CeNiSn2 (Cmcm); r²SCAN; average QTAIM charge of Ce 1.45 e; average QTAIM charge of Ni -0.66 e; average QTAIM charge of Sn -0.40 e
tetragonal Ag1 Au2 In2 (P4/mbm); r²SCAN; average QTAIM charge of Ag 0.05 e; average QTAIM charge of Au -0.77 e; average QTAIM charge of In 0.75 e
orthorhombic In1 Ni2 Sn1 (Pmm2); r²SCAN; average QTAIM charge of Ni -0.35 e; average QTAIM charge of In 0.35 e; average QTAIM charge of Sn 0.35 e
Ba2Sr2BiSbO (I4mm); r2SCAN+rVV10; average QTAIM charge of Ba 1.31 e; average QTAIM charge of Sr 1.40 e; average QTAIM charge of Bi -1.92 e; average QTAIM charge of Sb -1.96 e; average QTAIM charge of O -1.53 e
La6GeP4 (Cmcm); r2SCAN+rVV10; average QTAIM charge of La 1.52 e; average QTAIM charge of Ge -1.95 e; average QTAIM charge of P -1.79 e
rhombohedral Ag2 Al1 Cs1 F6 (R-3); r²SCAN; average QTAIM charge of Cs 0.92 e; average QTAIM charge of Ag 0.78 e; average QTAIM charge of Al 2.64 e; average QTAIM charge of F -0.85 e
rhombohedral F6 Pd1 Sr1 (R-3); r²SCAN; average QTAIM charge of Sr 1.78 e; average QTAIM charge of Pd 1.89 e; average QTAIM charge of F -0.61 e
hexagonal N2 S1 Sc4 Zn1 (P-6m2); r²SCAN; average QTAIM charge of Zn -1.32 e; average QTAIM charge of Sc 1.67 e; average QTAIM charge of N -1.98 e; average QTAIM charge of S -1.40 e
trigonal Ag1 Cl6 Mn2 (P-31m); r2SCAN+U; average QTAIM charge of Ag 0.79 e; average QTAIM charge of Mn 1.50 e; average QTAIM charge of Cl -0.63 e
orthorhombic Mn2 Ni5 Sn1 (Pbam); r²SCAN; average QTAIM charge of Mn 0.66 e; average QTAIM charge of Ni -0.31 e; average QTAIM charge of Sn 0.23 e
KAgB2Cl8 (R-3); r²SCAN; average QTAIM charge of K 0.90 e; average QTAIM charge of Ag 0.67 e; average QTAIM charge of B 2.04 e; average QTAIM charge of Cl -0.71 e
Sc2Rh2O7 (Fd-3m); r²SCAN; average QTAIM charge of Sc 2.15 e; average QTAIM charge of Rh 1.68 e; average QTAIM charge of O -1.09 e
Ba3Pd3Au (C2/m); r²SCAN; average QTAIM charge of Ba 1.22 e; average QTAIM charge of Pd -0.95 e; average QTAIM charge of Au -0.82 e
orthorhombic B3 Ba5 Cl1 O9 (C222_1); r²SCAN; average QTAIM charge of Ba 1.61 e; average QTAIM charge of B 2.38 e; average QTAIM charge of O -1.60 e; average QTAIM charge of Cl -0.81 e
rhombohedral As1 Ca2 I1 (R-3m); r2SCAN+rVV10; average QTAIM charge of Ca 1.45 e; average QTAIM charge of As -2.03 e; average QTAIM charge of I -0.86 e
Sr3Ag2Al4 (C2/m); r²SCAN; average QTAIM charge of Sr 1.34 e; average QTAIM charge of Ag -1.71 e; average QTAIM charge of Al -0.15 e